Q: What does DFT-r2SCAN give for thorutite (thorium titanate)?
A: The bulk modulus is 161 GPa.